First-principles data

NiZr3O in #63 | hybrid DFT (HSE06) | near-Fermi-level density of states (DOS, window half-width ≈ 0.4 eV): 0.475 states/eV per atom
W2AlC in Cm | HSEsol | near-Fermi-level density of states (DOS, window half-width ≈ 0.4 eV): 0.509 states/eV per atom